First-principles data

Sc8C2BiPb3 (Amm2) was studied in HSE06, where its mean atomic volume equals 21.6 Å^3/atom.
La3Ni2Au2 (P-1) was studied in MACE-MPA-0 (machine-learned potential), where its mean atomic volume equals 24.5 Å^3/atom.